DFT results

Formula  Case  Functional  Remark  Result
zinc-doped InAlP2 (P-4m2) with [Zn_Al] = 1.4×10²¹ cm⁻³ (12.5% of that sublattice)  periodically doped ordered alloy, neutral impurities, r2SCAN cell parameters from before doping  r²SCAN  the same calculation in HSE06 missed its lab check  change from spin-orbit coupling in the optical effective mass (undoped host with as many holes in rigid bands) 4 %
bare bixbyite In2O3(111)  C atom (bonded to H and 2 C; one of 3 alike) of intact adsorbed pyridine, coverage 0.56 per nm²  HSE06 ΔSCF on r2SCAN+rVV10 geometries  not checked against measurements  core-level C 1s binding-energy shift (relative to C bonded to H and 2 C in gaseous pyridine, a mean over 3 such atoms) 0.08 eV